{"compound": "ordered TaSe0.75S1.25", "space_group": "R3m", "method": "TM", "density of states within about 0.4 eV of the Fermi level [states/eV per atom]": 0.464}
{"compound": "VW3Se8", "space_group": "Pmm2", "system": "-1.5% biaxial strain in the (010) plane", "method": "HSE06+D3(BJ)", "density of states within about 0.4 eV of the Fermi level [states/eV per atom]": 0.171}
{"compound": "Sr12Ag2MgIn", "space_group": "Cmmm", "method": "DFT-PBEsol", "density of states within about 0.4 eV of the Fermi level [states/eV per atom]": 1.010}
{"compound": "RbLiIrCl6", "space_group": "P-31c", "method": "DFT-PBEsol", "density of states within about 0.4 eV of the Fermi level [states/eV per atom]": 0.627, "spin polarisation near the Fermi level [%]": -32.41, "largest spin moment on one atom [μB]": 0.568, "energy relative to the P312 order [meV/atom]": -0.309}